Simulation summary

r2SCAN+rVV10 gives TiC (100) [Fm-3m] with an AlGaN2 (010) [Pmc2_1] overlayer (remark: this method missed its lab check) a static permittivity of the film along the normal of 8.78.
r2SCAN+rVV10 predicts that TaC (100) [Fm-3m] with an Al2O3 (01-12) [R-3c] overlayer (remark: this method missed its lab check) has a static permittivity of the film along the normal of 9.91.
r2SCAN+rVV10 gives Au (110) [Fm-3m] with an YScO3 (001) [Pnma] overlayer (remark: this method missed its lab check) a static permittivity of the film along the normal of 24.0.
r2SCAN+rVV10 predicts that monolayer WSe2 with a LaOF (100) [P4/nmm] overlayer (remark: this method missed its lab check) has a static permittivity of the film along the normal of 15.0.